Simulation summary

According to r²SCAN+rVV10, an isolated slab with 6 metal-atom layers built from bulk antipolar Pbca ZrO$_2$ in the (100) orientation (indexed on a 10.1 × 5.3 × 5.1 Å cell, bare) (remark: not checked against measurements) has a surface stress f along the 5.08 Å cell axis (f > 0 for tension) of -2.37 N/m, a diagonal component of the surface stress tensor perpendicular to the 5.08 Å lattice vector (tension taken as positive) of 0.65 N/m and a magnitude of the shear component of the surface stress along the 5.08 Å axis of 0.00 N/m.